Cu2PdHf2 (space group P4/mbm, #127) by OFR2 -> electronic DOS in a window of about ±0.2 eV centered on the Fermi energy 0.754 states/eV per atom
FeMnB3 (001) surface (space group Cmcm, #63), 8.8-Å-thick slab by DFT (PBEsol) -> work function φ 5.5 eV
ThBaP2O8 (space group C2/c, #15), neutral missing Th atom, 48-atom simulation cell, with respect to the elemental phases by hybrid DFT (HSE06) (remark: doubtful: it includes the strain energy of another functional's geometry) -> formation enthalpy 20.5 eV
InNaSe2 (space group R-3m, #166), In-site Hg, substituted fraction x = 1/7 by DFT (LDA) (remark: doubtful: the moment doesn't fit the electron count, so bands are partly filled on this k-mesh) -> calculated max. energy gap near EF 0.781 eV, calculated HOMO-LUMO energy gap ΔEHL 0.000 eV